interstitial F at the coincidence interface of tetragonal MoSi2(110) with two sheets of graphene, one solute atom per 0.71 nm², matched at 4:13 surface cells, rotated by 13.9°, graphene strained by 2.1% and 1.8% / r²SCAN+rVV10 (remark: not checked against measurements; an idealized interface, with no sites tried inside the graphene) / free-surface segregation energy from an interstitial site in bulk MoSi2 (negative if bound) (solute on the graphene fracture surface): -3.08 eV
interstitial B at the (103)[010] symmetric tilt grain boundary in C11b MoSi2, one solute atom per 0.99 nm² / r2SCAN (remark: not checked against measurements) / free-surface segregation energy of an interstitial solute in bulk MoSi₂, solute at its post-cleavage position without relocation (negative if favourable): -2.19 eV